compound; case; functional; remark; enthalpy at 298 K relative to the separated reactants [kJ/mol]
the reactant complex of the gas-phase ligand exchange MoO2Cl2 + AlH3 → MoH(O)2Cl + AlH2Cl; singlet; PW6B95-D3(BJ)//ωB97X-D3(BJ); not checked against measurements; -116.6